formula; space group; case; theory; remark; result
CsHgTlCl6; P312; -; N12-SX; -; theoretical electronic band gap 3.22 eV
ScAgGa; P63/mmc; (11-20) surface, 4.4 Å film; HSE06 hybrid DFT; -; average DOS within approximately ±0.2 eV of the Fermi level 0.495 states/eV per atom
BaSrHfSe4; Pm; -; MACE-MPA-0+D3(BJ) (machine-learned potential); doubtful: the cell and its end members may not have kept one structure; E_mix (ref. Ba2HfSe4 and Sr2HfSe4, both P21/m) 12.57 meV/atom
TaVP2O10; P4mm; -; DD-r2SCANH; -; theoretical electronic band gap 3.51 eV